Simulation summary

Task: estimate the LDA result for Fe3Pt [P4/mmm, No. 123] (remark: doubtful).
Answer: mean Fermi velocity 2.508 10⁵ m/s

Q: What does MACE-MPA-0 (machine-learned potential) give for FeRuGa [P1, No. 1]?
A: The shear modulus (Hill average) is 51.08 GPa, the Young's modulus (Hill average) is 139.2 GPa, the highest zone-centre vibration of the computed cell is 252.9 cm⁻¹, the energy relative to the Amm2 order is 16.67 meV/atom, the Poisson's ratio (Hill average) is 0.363 and the longitudinal speed of sound in a polycrystal is 5.035 km/s.

Task: estimate the r2SCAN result for CdMnS2 [Cm].
Answer: formation energy -0.95 eV/atom

Task: estimate the MACE-MPA-0+D3(BJ) (machine-learned potential) result for C34H28N4 [C2/m, No. 12] (at 6 GPa).
Answer: lowest optical phonon at the zone centre (negative if imaginary) 20.50 cm⁻¹

Task: estimate the HSE06+D3 result for C20H17ClN2O4 [P1, No. 1] (at 2 GPa).
Answer: longest distance from H to its first shell of neighbours 1.089 Å and change in volume -10.08 %

Task: estimate the r²SCAN+rVV10 result for CaC2 (calcium dicarbide) [P-1, No. 2].
Answer: hole mass (harmonic mean over directions) 2.677 m_e

Task: estimate the HSE06+BSE result for LaGaB2O6 [R-3] (remark: doubtful).
Answer: binding energy of the lowest direct exciton 1.303 eV, energy of the lowest bright exciton 6.175 eV and refractive index at 589 nm with excitons 1.868

Q: What does r²SCAN+SOC give for NbCrPt6 [P4/mmm]?
A: The density of states within about 0.2 eV of the Fermi level is 0.679 states/eV per atom, the largest spin moment on one atom is 3.509 μB and the largest orbital moment on one atom, in size is 0.065 μB.

Task: estimate the PET-MAD-S 1.6+D3(BJ) (machine-learned potential) result for H3CdSBr3 [P1, No. 1].
Answer: volume 22.7 Å³/atom

Q: What does HSE06 give for Mg2PtPd3 [Cmmm, No. 65] (+1.5% biaxial strain in the (001) plane)?
A: The volume is 15.5 Å³/atom.

Task: estimate the r2SCAN result for RbIn2GaI4 [P2/m, No. 10].
Answer: lowest optical phonon at the zone centre (negative if imaginary) -38.72 cm⁻¹

Q: What does r2SCAN give for CoNiSi [Pnma, No. 62] (at 5 GPa)?
A: The density of states within about 0.4 eV of the Fermi level is 0.750 states/eV per atom.